Computed values

r²SCAN+rVV10 predicts that Sr₃Sn₄Se₇ (Imm2) has a density of 5.32 g/cm³, an energy relative to the most stable decomposition products of 38 meV atom⁻¹ and an E_coh of 4.02 eV per atom.

r²SCAN gives VFeP₂ (P6₃/mmc) a density of 5.45 g/cm³, an energy relative to the most stable decomposition products of 107 meV atom⁻¹, an E_coh of 4.60 eV per atom and a total DOS at the Fermi energy of 0.55 per eV per atom.

r²SCAN predicts that ErAuIn (P6̄2m) has a density of 11.96 g/cm³, an energy relative to the most stable decomposition products of -58 meV atom⁻¹ and a total DOS at the Fermi energy of 0.27 per eV per atom.

r²SCAN+rVV10 predicts that CuThON (R3m) has a density of 7.75 g/cm³, an energy relative to the most stable decomposition products of 282 meV atom⁻¹ and an E_coh of 6.40 eV per atom.

PBE gives Cs₂Rh₃Pb₅ (R3̄m) a density of 8.29 g/cm³, an E_coh of 3.46 eV per atom and a total DOS at the Fermi energy of 0.64 per eV per atom.

r²SCAN gives BaAuSi (P63/mmc) a density of 7.38 g/cm³, an energy relative to the most stable decomposition products of 49 meV atom⁻¹, an E_coh of 4.04 eV per atom and a total DOS at the Fermi energy of 0.68 per eV per atom.

r²SCAN gives NaTi3P4 (R-3m) a density of 3.50 g/cm³, an E_coh of 4.60 eV per atom and a total DOS at the Fermi energy of 0.345 per eV per atom.

As measured, TlCdCl3 (phase not stated) has a density of 5.31 g/cm³. r²SCAN+rVV10 gives TlCdCl3 (Pnma) a density of 5.46 g/cm³, an energy relative to the most stable decomposition products of -30 meV atom⁻¹ and an E_coh of 2.90 eV per atom.

r²SCAN gives MgPoO₃ (Pnma) a density of 7.75 g/cm³, an energy relative to the most stable decomposition products of -6 meV atom⁻¹ and an E_coh of 4.33 eV per atom.

r²SCAN predicts that Ca2CuSi2 (Cmcm) has a density of 3.05 g/cm³, an energy relative to the most stable decomposition products of 20 meV atom⁻¹, an E_coh of 3.98 eV per atom and a total DOS at the Fermi energy of 0.36 per eV per atom.

r²SCAN gives L12 Pd3Sn (Pm-3m) a density of 11.35 g/cm³, an energy relative to the most stable decomposition products of -41 meV atom⁻¹, an E_coh of 4.39 eV per atom and a total DOS at the Fermi energy of 0.21 per eV per atom.

r²SCAN+rVV10 gives BaIn₂SiTe₆ (I422) a density of 5.20 g/cm³, an energy relative to the most stable decomposition products of 49 meV atom⁻¹ and an E_coh of 3.39 eV per atom.

r²SCAN predicts that RaZnOS (Cmcm) has a density of 6.80 g/cm³, an energy relative to the most stable decomposition products of -18 meV atom⁻¹ and an E_coh of 4.15 eV per atom.

r²SCAN predicts that Mg₂CuSb₂ (I4̄2d) has a density of 5.28 g/cm³, an E_coh of 2.79 eV per atom and a total DOS at the Fermi energy of 0.422 per eV per atom.

r²SCAN+rVV10 predicts that YOBr (Pmmn) has a density of 4.32 g/cm³ and an E_coh of 6.07 eV per atom.

In the lab, BaBe2Si2O7 (barylite, orthorhombic) shows a density of 4.07 g/cm³. r²SCAN predicts that barylite-1O (BaBe₂Si₂O₇) has a density of 4.01 g/cm³, an energy relative to the most stable decomposition products of -43 meV atom⁻¹ and an E_coh of 6.40 eV per atom.

r²SCAN gives NiPtGe (P6̄2m) a density of 13.35 g/cm³, an energy relative to the most stable decomposition products of 29 meV atom⁻¹, an E_coh of 5.08 eV per atom and a total DOS at the Fermi energy of 0.25 per eV per atom.

Experimentally, Th2N2Te (I4/mmm) has a density of 9.44 g/cm³ ((Na0.25Bi0.75)2O2Cl type, X-ray density). r²SCAN+rVV10 predicts that Th₂N₂Te (I4/mmm) has a density of 9.42 g/cm³, an energy relative to the most stable decomposition products of -360 meV atom⁻¹ and an E_coh of 7.11 eV per atom.

r²SCAN+rVV10 gives Ra3BiBO3 (Pmn21) a density of 7.10 g/cm³, an energy relative to the most stable decomposition products of 86 meV atom⁻¹ and an E_coh of 5.13 eV per atom.

r²SCAN gives BeZnGa6As8 (F-43m) a density of 5.18 g/cm³, an E_coh of 3.17 eV per atom and a total DOS at the Fermi energy of 0.248 per eV per atom.

r²SCAN gives PbMgZrF₈ (C2/c) a density of 6.09 g/cm³, an energy relative to the most stable decomposition products of 50 meV atom⁻¹ and an E_coh of 5.11 eV per atom.

r²SCAN gives Ca₂SiS₄ (Fd3̄m) a density of 2.50 g/cm³, an energy relative to the most stable decomposition products of 195 meV atom⁻¹ and an E_coh of 4.53 eV per atom.

r²SCAN gives Li₂PdPb (F4̄3m) a density of 8.02 g/cm³, an E_coh of 2.98 eV per atom and a total DOS at the Fermi energy of 0.33 per eV per atom.

r²SCAN gives NpBi₂ (P2₁/m) a density of 11.85 g/cm³, an energy relative to the most stable decomposition products of -51 meV atom⁻¹, an E_coh of 3.49 eV per atom and a total DOS at the Fermi energy of 0.51 per eV per atom.

r²SCAN+rVV10 gives CuZrTe2 (Pm) a density of 6.79 g/cm³, an E_coh of 4.39 eV per atom and a total DOS at the Fermi energy of 0.357 per eV per atom.

PBE predicts that PaRu (Cmcm) has a density of 13.26 g/cm³, an E_coh of 7.44 eV per atom and a total DOS at the Fermi energy of 1.01 per eV per atom.

r²SCAN predicts that Be₃Te₂IBr (I4̄2d) has a density of 4.60 g/cm³, an energy relative to the most stable decomposition products of 26 meV atom⁻¹ and an E_coh of 3.28 eV per atom.

r²SCAN predicts that Chevrel-phase YMo6S8 (R-3) has a density of 5.60 g/cm³, an energy relative to the most stable decomposition products of -29 meV atom⁻¹, an E_coh of 5.17 eV per atom and a total DOS at the Fermi energy of 0.37 per eV per atom.

r²SCAN+rVV10 gives PdP₂H₂ (P2₁/c) a density of 4.15 g/cm³, an energy relative to the most stable decomposition products of 33 meV atom⁻¹ and an E_coh of 3.51 eV per atom.

r²SCAN+rVV10 gives Ta2NbBi (P4/nmm) a density of 13.07 g/cm³, an energy relative to the most stable decomposition products of 5 meV atom⁻¹, an E_coh of 6.52 eV per atom and a total DOS at the Fermi energy of 0.78 per eV per atom.

r²SCAN+rVV10 gives RbLaPt4 (R-3m) a density of 13.78 g/cm³, an energy relative to the most stable decomposition products of 18 meV atom⁻¹, an E_coh of 5.65 eV per atom and a total DOS at the Fermi energy of 0.52 per eV per atom.

r²SCAN+rVV10 gives LiZnSbS₄ (I4̄) a density of 3.32 g/cm³, an energy relative to the most stable decomposition products of 71 meV atom⁻¹ and an E_coh of 3.29 eV per atom.